Calculated properties

## SiO₂ (amorphous, 4.1 surface F per nm²), reaction Hf(NEtMe)4 → Hf(NEtMe)3* + NEtMe* (opening one of the surface's Si-O bonds; Hf(NEtMe)4 = tetrakis(ethylmethylamido)hafnium), 1.45 nm² supercell
r²SCAN+rVV10 results
remark: not checked against measurements; one patch of a glass that a learned potential made; the slab has a lower form
reaction energy from the separated reactants to the adsorbed products, with the surface annealed: -1.72 eV

## Mo(110) (clean surface), reaction [O]* + MoO2Cl2 → Cl* + [O]MoO2Cl* at a full inhibitor layer of CF3COOH (bound by CF3COOH → C2OF3* + O* + ½ H2; 3.9 per nm²), 1.54 nm² supercell
r²SCAN+rVV10 results
remark: not checked against measurements; what leaves is a radical
reaction energy from the separated reactants to the separated products: 3.56 eV

## a-HfO₂ with an OH site density of 6.7 sites/nm², reaction O-[C3H9Si]* + HfCp(OMe)3 → O-Hf(C5H5)(OMe)2* + [C3H9Si]OMe (HfCp(OMe)3 = (cyclopentadienyl)trimethoxohafnium) at a full inhibitor layer of (dimethylamino)trimethylsilane (bound by SiMe3(NMe2) + H* → SiC3H9* + C2H7N; 2.5 per nm²), less one molecule per cell,, 1.19 nm² supercell
optB88-vdW//r²SCAN+rVV10 results
remark: not checked against measurements; one patch of a glass that a learned potential made
reaction energy from the separated reactants to the adsorbed products: -1.30 eV
reaction energy from the separated reactants to the separated products: -1.09 eV

## Si(100)-(2×1) with one Si–OH and one Si–H per dimer and all Si–OH sites along the same edge of the row, reaction O-[C3H9Si]* + Hf(NMe2)4 → O-Hf(NMe2)3* + [C3H9Si]NMe2 (Hf(NMe2)4 = tetrakis(dimethylamido)hafnium) at a full inhibitor layer of (dimethylamino)trimethylsilane (bound by SiMe3(NMe2) + H* → SiC3H9* + C2H7N; 3.4 per nm²), less one molecule per cell,, 1.18 nm² supercell
rev-vdW-DF2//r²SCAN+rVV10 results
remark: not checked against measurements
reaction energy from the separated reactants to the adsorbed products: 0.51 eV